Simulation summary

clean m-HfO₂(001), Cl atom (bonded to Ta; Cl-Ta 2.33 Å) of intact adsorbed TaCl5, θ = 0.95 nm⁻² / r2SCAN on r2SCAN+rVV10 geometries (remark: the surface is metastable, as it has a lower form; at best metastable, as a reacted form is lower) / ground-state QTAIM charge of Cl -0.54 e / Bader atomic charge q(Cl) in the core-hole final state, hole charge counted 0.07 e / number of electrons gained by the adsorbate on core-hole formation from Bader analysis, which overestimates the charge transfer 0.20